{"compound": "InGaZnO4 in the amorphous state", "system": "Zn atom (bonded to 5 O at 1.93 to 2.22 Å), undefected host, quenched structure no. 8", "method": "r2SCAN", "remark": "such values missed their lab check; a learned potential made the glass", "⁶⁷Zn NMR quadrupolar coupling parameter C_Q [MHz]": -24.5, "quadrupolar asymmetry parameter η_Q": 0.50}